amorphous InGaZnO4 generated with a cooling rate of 3 K/ps, In atom (bonded to 6 O; 3.24 Å from the defect) at interstitial H (charge -1; as H on metal; nearest metals In at 1.8 Å, Ga at 2.7 Å, Zn at 2.9 Å, Ga at 2.9 Å and In at 2.9 Å)
functional: r2SCAN
remark: such values missed their lab check, which had only other elements; a learned potential made the glass; usually not the lowest form at this charge; includes a lasting rearrangement of the glass
¹¹⁵In quadrupolar coupling constant C_Q: 218 MHz
electric-field-gradient (EFG) asymmetry η: 0.54

a-InGaZnO (In:Ga:Zn = 2:1:1), In atom (bonded to 5 O; 3.45 Å from the defect) at interstitial H (charge -1; as H on metal; nearest metals In at 1.8 Å, Ga at 2.4 Å, In at 2.6 Å, In at 3.2 Å and Zn at 3.4 Å)
functional: LAK on r2SCAN geometries
remark: such values missed their lab check, which had only other elements; a learned potential made the glass; usually not the lowest form at this charge; includes a lasting rearrangement of the glass
¹¹⁵In quadrupolar coupling constant C_Q: -137 MHz

a-InGaZnO (In:Ga:Zn = 10:1:1), In atom (bonded to 5 O at 2.06 to 2.17 Å), sample 1, generated by quenching, no defect introduced
functional: r2SCAN with semicore states
remark: such values missed their lab check, which had only other elements; a learned potential made the glass
¹¹⁵In quadrupolar coupling constant C_Q: -172 MHz

a-InGaZnO (In:Ga:Zn = 3:2:1), In atom (bonded to 6 O; to 5 O without the defect; 3.95 Å from the defect) at interstitial H (charge -1; as a hydroxyl; nearest metals Zn at 2.6 Å, Ga at 2.6 Å, In at 2.8 Å, Ga at 2.9 Å and Zn at 3.3 Å)
functional: LAK on r2SCAN geometries
remark: such values missed their lab check, which had only other elements; a learned potential made the glass; metals trap two of the electrons, and in HSE06 such forms are almost never as stable as charge +1; includes a lasting rearrangement of the glass
¹¹⁵In quadrupolar coupling constant C_Q: 222 MHz